Calculated properties

formula  symmetry  case  method  static dielectric constant κ
TlAsF$_{6}$  R$\bar{3}$, #148  under biaxial strain of +1.5% in the (11$\bar{2}$0) plane  r2SCAN  9.8